First-principles data

crystal & case & theory & remark & result \\
\hline
tetragonal MgF2 & point defect W_Mg & r2SCAN with HSE06 band edges & an unsure finite-size correction & ZPL position for electron capture by a center of charge +2 5.91 eV; relaxation energy E_rel (electron capture, initial charge +2) 1.49 eV; average phonon energy for electron capture in charge state +2 73 meV; S (Huang–Rhys, lower bound) for e⁻ capture at q = +2 20.4; classical energy barrier to non-radiative electron capture by the defect in charge state +2 3.26 eV; FWHM at room temperature of the luminescence from electron capture by a centre of charge +2 0.83 eV \\
amorphous ZrO2 between TiN(001) electrodes & Zr atom (bonded to 6 O at 2.01 to 2.38 Å; 5.3 Å into the amorphous ZrO2 from the electrode's outer plane) in a stack & DFT (r2SCAN) & one small model of the interface; the stack has a lower, rebuilt form & Bader partial charge q of zirconium (ground state) 2.64 e \\
aqueous-phase Si–N bond rupture by the F⁻ ion at a corner SiF-NH linkage (silicon nitride modelled as a Si4(NH)6 cage with H on its other corners) & 3 extra explicit H2O, [etchant] = 1 M, associative pathway & ωB97M-V/C-PCM//B3LYP-D4 & this method missed its lab check; in ωB97M-V/SMD it lies below a neighboring minimum, so is no barrier from that side & Gibbs free energy of TS3 (Si-N bond cleavage) relative to the separated reactants at 25 °C 41.8 kJ/mol \\
non-polar orthorhombic (Pbcn) HfO2 with Si on 6.25% of the cation sites, with the dopants filling adjacent cation planes in turn, normal to the polar phase's b axis & stress-free, Hf30Si2O64 cell & HSE06 on r2SCAN+rVV10 geometries & not checked against measurements & HOMO offset relative to the polar orthorhombic Pca2_1 phase, with levels aligned at the anions -0.24 eV; conduction band edge relative to that of the polar Pca21 phase, with levels aligned at the anions -0.24 eV \\